{"compound": "Rb2Sn(OH)6", "space_group": "R-3", "method": "r²SCAN+rVV10", "volume [Å^3/atom]": 11.0}
{"compound": "Cu5Ge", "space_group": "R32", "method": "PBEsol", "volume [Å^3/atom]": 11.9}
{"compound": "Sc4BS3", "space_group": "R-3m", "method": "LDA", "volume [Å^3/atom]": 16.0}
{"compound": "HfTe2", "space_group": "P-3m1", "method": "vdW-DF3-opt2", "volume [Å^3/atom]": 29.6}
{"compound": "Ti3GeO8", "space_group": "Immm", "method": "r²SCAN+rVV10", "volume [Å^3/atom]": 10.1}
{"compound": "Sb3Te2", "space_group": "R-3m", "method": "r2SCAN", "volume [Å^3/atom]": 32.1}
{"compound": "CsSnS3", "space_group": "P-1", "method": "HSE06", "volume [Å^3/atom]": 33.2}
{"compound": "V3Mn4Al", "space_group": "Pmmm", "method": "r²SCAN+rVV10", "volume [Å^3/atom]": 13.4}
{"compound": "RhAs2", "space_group": "P21/c", "method": "HSE06", "volume [Å^3/atom]": 17.1}
{"compound": "Zn3InAlO6", "space_group": "R3m", "method": "HSE06", "volume [Å^3/atom]": 11.5}
{"compound": "RbNaTiO3", "space_group": "C2/c", "method": "HSE06", "volume [Å^3/atom]": 15.0}
{"compound": "Fe4Al3Si", "space_group": "P4/mmm", "method": "r2SCAN", "volume [Å^3/atom]": 11.9}
{"compound": "CuMg2AlS4", "space_group": "I-42m", "method": "r2SCAN", "volume [Å^3/atom]": 20.5}
{"compound": "CaTi4Rh5", "space_group": "P4/mmm", "method": "r2SCAN", "volume [Å^3/atom]": 15.9}
{"compound": "BaCd2O3", "space_group": "Imm2", "method": "r²SCANh", "volume [Å^3/atom]": 15.9}
{"compound": "ordered Ga0.875Al0.125P", "space_group": "F-43m", "method": "r2SCAN", "volume [Å^3/atom]": 20.3}